Compound  Space group  System  Method  Remark  Result  experiment
CsAgIn2O4  P-3m1  -  r²SCANh  -  calculated band gap E_g 2.1 eV  -
Mg3Ni2 (100)  P21/m, no. 11  -  r²SCAN  on (100), next to Mg and Ni  r2SCAN E_act for surface dissociation of H2 (gas-phase initial state) 0.32 eV; H2 dissociation TS energy (r2SCAN) 0.32 eV; energy of dissociatively adsorbed H2 with adjacent fragments, using the r²SCAN functional -1.06 eV  -
LaAlN2  P3121  (01-12) surface  r²SCAN  -  surface energy per unit area 1.7 J m⁻²  -
La2NdCuAl2O9  C2/c, no. 15  -  r²SCAN  -  calculated density 6.87 g cm⁻³; energy relative to competing phases 14 meV per atom  -
Cu4S3  P-3m1, no. 164  -  r²SCAN  -  calculated density 5.13 g cm⁻³; energy relative to competing phases 11 meV per atom; cohesive energy of the solid 3.76 eV atom⁻¹; DOS at the Fermi level 0.69 per eV per atom  -
Ba24Ca47Si3P46  P31m  -  LAK  -  total magnetic moment per atom 0.0 Bohr magnetons per atom  -
PoS  P42/mmc, no. 131  -  r²SCAN+rVV10  -  mean atomic volume 32 Å3/atom  -
BeSc2Te4  Pnma, no. 62  -  r²SCAN+rVV10  -  calculated density 5.13 g cm⁻³; energy relative to competing phases 38 meV per atom; cohesive energy of the solid 4.31 eV atom⁻¹  -
La3CSb  P63/mmc  (10-10) surface  r²SCAN  -  surface energy per unit area 0.5 J m⁻²  -
CsMgBi  P63/mmc, no. 194  -  HSE06  -  calculated direct band gap 0.63 eV  -
KRu2S2  I4/mmm, no. 139  -  r²SCAN  -  total magnetic moment per atom 0.0 Bohr magnetons per atom  -
Zr5Sn3O  P63/mcm, no. 193  -  r²SCAN  -  mean atomic volume 20 Å3/atom  -
Na3H5Se4O16  P-1  neutral O vacancy  r²SCAN  -  net magnetic moment of the vacancy supercell relative to the pristine supercell 0.00 μB  -
Be3TeSe2  P61, no. 169  -  HSE06  -  calculated direct band gap 3.60 eV  -
Li2TiN2  P42/nmc, no. 137  -  r²SCAN  -  E_f -1.2 eV atom⁻¹  -
Y3ThN3F2  R3m, no. 160  -  r²SCAN  -  mean atomic volume 15 Å3/atom  -
Cs2NaYBr6 (100)  I4/m, no. 87  -  r²SCAN  -  ionization energy 6.7 eV  -
TlTa6Se8 (21-30)  P-6, no. 174  -  r²SCAN  -  surface energy per unit area 0.8 J m⁻²  -
Rh7Au5Be10 (001)  Amm2, no. 38  -  r²SCAN  -  ΔE_ads of undissociated H2 at the r²SCAN level -0.91 eV  -
Ba7InV16O40(SeO3)8  Pmn21  -  r²SCAN  -  calculated density 4.35 g cm⁻³; cohesive energy of the solid 5.33 eV atom⁻¹; DOS at the Fermi level 0.071 per eV per atom  -
Zr4TiAgIn2 (210)  I4/mcm, no. 140  -  r²SCAN  -  surface energy per unit area 1.6 J m⁻²  -
NaNb9C6Se6 (0001)  P-31m, no. 162  -  r²SCAN  -  vacuum work function 2.4 eV  -
NiAl2GeO6  R3, no. 146  -  PBE0  -  E_f -2.4 eV atom⁻¹  -
Ga3AsSe3  Pmm2, no. 25  -  HSE06  -  calculated direct band gap 1.50 eV; calculated band gap in the presence of spin-orbit coupling 1.47 eV  Ga2.25As0.75Se2.25 (alloy, sphalerite, F-43m): band gap = 1.7 eV (conductivity and Hall vs temperature)
Li3Fe5O8  P21/m, no. 11  -  r²SCAN+U  -  calculated density 4.69 g cm⁻³; energy relative to competing phases 26 meV per atom  -
Cd6AuScZrTi7O24  R3, no. 146  -  r²SCAN  -  total magnetic moment per atom 0.0 Bohr magnetons per atom  -
CmBO3  R-3c, no. 167  -  r²SCAN  -  calculated density 7.78 g cm⁻³; energy relative to competing phases 41 meV per atom; cohesive energy of the solid 6.85 eV atom⁻¹  -
AcNbO4  P2/c, no. 13  -  HSE06  -  calculated direct band gap 5.21 eV  -
CoPt7  Fm-3m, no. 225  -  r²SCAN  -  E_f -0.1 eV atom⁻¹  -
Ba3H2Si2O6  P-3m1, no. 164  -  r²SCAN+rVV10  -  calculated density 4.51 g cm⁻³; energy relative to competing phases 125 meV per atom; cohesive energy of the solid 5.51 eV atom⁻¹  -
ThRu  Pm-3m, no. 221  -  r²SCAN  -  maximum local magnetic moment 0.44 μB; μ_0M_s 0.00 T; magnitude of the spin polarisation P at the Fermi energy 0.00 %; energy advantage of parallel spin alignment over the best alternative arrangement -12.3 meV per magnetic atom  -
Sr8Hf3Ge5O24  I41/a, no. 88  -  r²SCAN  -  mean atomic volume 14 Å3/atom  -